DFT results

- sapphire (alumina), Si_O, defect charge +4, off-center Si resembling an interstitial next to a vacancy, scattering by free carriers excluded, mean over crystal directions: HSE06 (partly with r2SCAN force constants) + T-matrix and Boltzmann transport (remark: the same calculation in r2SCAN missed its lab check on dopants that give free carriers; the defect's scattering is probably a little low) lattice thermal conductivity at 300 K (1e17 defects/cm³) 37.3 W/(m K), lattice thermal conductivity at 300 K (1e18 defects/cm³) 37.0 W/(m K), lattice thermal conductivity at 300 K (1e19 defects/cm³) 34.8 W/(m K), lattice thermal conductivity at 300 K (1e20 defects/cm³) 24.0 W/(m K), lattice thermal conductivity at 300 K (1e21 defects/cm³) 11.1 W/(m K)
- [Cu(NH3)2(H2O)4]²⁺ complex in water, octahedral, spin multiplicity 2: B3LYP-D4/C-PCM with no outer waters O-H bond length of the most positive H 0.971 Å, zero-point energy 454.1 kJ/mol, coordination number of Cu 6
- oxygen interstitial defect in amorphous In-Ga-Zn oxide of metal composition In:Ga:Zn = 10:1:1, at a site where it rests at charge 0 as a peroxide ion, with O bonded to In at 2.24 Å, Ga at 2.26 Å, In at 2.27 Å, and O bonded to In at 2.14 Å, In at 2.29 Å: HSE06 (remark: a learned potential made the glass; not checked against measurements, and a related check on crystals missed; a single hole may be bound too weakly; one site in one model) effective correlation energy U -0.67 eV
- amorphous InGaZnO4 (a-InGaZnO4), O atom (bonded to 4 In; 3.51 Å from the defect) at interstitial H (charge -1; as a hydroxyl; nearest metals Ga at 2.2 Å, Zn at 2.4 Å, Ga at 2.4 Å, In at 2.9 Å and Ga at 3.0 Å): HSE06 on r2SCAN geometries (remark: such values missed their lab check; a learned potential made the glass; metals trap two of the electrons, and in HSE06 such forms are almost never as stable as charge +1; includes a lasting rearrangement of the glass) quadrupole coupling C_Q of ¹⁷O -1.91 MHz
- thermal ABC-type ALD of CoSi2 (A = Co2(CO)8, B = SiH4, C = H2) on Si-terminated CoSi2(111), doses: 10 Pa for 2 s then 100 Pa for 10 s then 100 Pa for 10 s, with 5 s purges: a mean-field microkinetic model on optB88-vdW//rev-vdW-DF2 (worse than guessing on published processes) (remark: this model missed its lab check; growth from the precursor alone may be false; the model has no sink for the precursor's carbon, so any that stays limits growth; unlimited, CVD-like growth from an endless supply of gas, with solid C favoured) net Co growth per cycle (400 °C) 14 atoms/nm², net Si growth per cycle (400 °C) 28 atoms/nm²
- trigonal tellurium, Ni_i: HSE06 (remark: an unsure finite-size correction; a lower state may be missing; this method missed its lab check on levels) zero phonon line (hole capture at charge 0) 0.49 eV, relaxation energy (hole capture at charge 0) 0.21 eV, mean phonon energy (hole capture at charge 0) 14 meV, lower bound on the Huang Rhys factor (hole capture at charge 0) 14.9, classical barrier to nonradiative capture (hole capture at charge 0) 0.09 eV, emission peak if radiative (hole capture at charge 0) 0.28 eV
- Gd,Ta-codoped polar orthorhombic Hf0.5Zr0.5O2 (Pca2₁) with 3.12% Gd and 3.12% Ta on the cation sites, stress-free, one Hf15Zr15GdTaO64 SQS, monodomain, 1 = long axis, 3 = polarization direction with fluorite as the nonpolar reference: r2SCAN (remark: not checked against measurements) piezoelectric constant e33 -1.45 C/m², piezoelectric constant e31 -2.06 C/m², piezoelectric constant e32 -1.70 C/m², piezoelectric constant e15 -0.32 C/m², piezoelectric constant e24 0.69 C/m²
- W-substitutional Zr in freestanding ML 2H-WS2: r2SCAN+rVV10 (remark: depends on the cell's size; such values missed their lab check) transition level above valence band (+1/0) -0.20 eV, transition level below conduction band (+1/0) 2.17 eV, transition level relative to the vacuum level (+1/0) -6.15 eV
- gas-phase ion-pair formation e⁻ + Ru(allyl)Br(CO)3 → Ru(allyl)(CO)3⁺ + Br⁻ + e⁻: ωB97M-V//ωB97X-D3(BJ) (remark: not checked against measurements) thermochemical threshold energy at 0 K 6.37 eV
- CF4/β-Si3N4(0001) with 6.0 NH2 and 6.0 NH per nm², associative (non-dissociative) adsorption at 0.67 nm⁻²: rev-vdW-DF2//r2SCAN+rVV10 (remark: not checked against measurements) adsorption energy (negative if bound) -0.14 eV
- C interstitial solute at the 64° (8 -9 1 12)/(3 2 -5 -18) asymmetric GB in hcp-Ru, rank 21 among 106 sites, lowest MLIP energy first, solute density 0.8 nm⁻²: r2SCAN (remark: not checked against measurements) segregation energy from its most stable site in bulk Ru (negative if bound) -0.95 eV
- silicon–hydrogen bond cleavage by the OH⁻ ion in water for silicon modeled as a SiH(SiH3)2-H cluster, no further explicit waters, etchant at 1 mol/L, associative path: r2SCAN-D4/SMD//B3LYP-D4 (remark: this method missed its lab check; the change with temperature is unreliable; with so few waters the separated reactants lie too high, so the etchant seems too reactive) log10 of the Eyring rate per bond in s⁻¹ (80 °C, 1 mol/L of etchant) 7.1
- gaseous Sn(iPr)(NMe2)3⁻, doublet, anion of: tris(dimethylamido)(isopropyl)tin: ωB97X-D3(BJ) Hirshfeld charge on the Sn atom 0.41 e, Hirshfeld charge on the isopropyl ligand -0.26 e, least positive Hirshfeld charge on one dimethylamido ligand -0.39 e, most positive Hirshfeld charge on one dimethylamido ligand -0.37 e, Hirshfeld spin population on the Sn atom 0.43, Hirshfeld spin population on the isopropyl ligand 0.06
- fcc Rh(111) roughened by a compact island of about half a monolayer of its own atoms, 100 Å² surface cell: PBEsol + Boltzmann transport (remark: the same calculation in r2SCAN missed its lab check) diffuseness 1 - p of electron scattering (share of drift momentum lost, 0 if specular) 0.868, added resistivity times thickness per surface of a thick film 4.53 μΩ cm nm
- gas-phase dissociative electron attachment e⁻ + Ti(NEt2)2 → Ti(NEt2) + NEt2⁻: PBE0-D3(BJ)//ωB97X-D3(BJ) (remark: not checked against measurements; a ground state's spin is unsure) thermochemical threshold energy at 0 K 2.84 eV
- HfZrO4 (Pc), interstitial H next to interstitial O, polar orthorhombic phase, Hf and Zr in alternate (001) planes, charge 0, spin 1/2, about C1 symmetry, nucleus: Zr with 7 O at 2.10 to 2.24 Å, 3.6 Å from the atom with the most spin: PBEsol on HSE06 geometries (remark: this charge is never the stable one; the isotropic part lacks core polarization) axial ⁹¹Zr hyperfine coupling b (A∥ = a + 2b) -0.91 MHz